{"compound": "Y₅Sc₄Pd₄", "space_group": "I4/m, no. 87", "method": "DFT (r2SCAN)", "ρλ product along the least favorable axis [×10⁻¹⁶ Ω m²]": 81.2}
{"compound": "VZn5", "space_group": "Cmmm", "method": "DFT (r2SCAN)", "ρλ product along the least favorable axis [×10⁻¹⁶ Ω m²]": 28.6}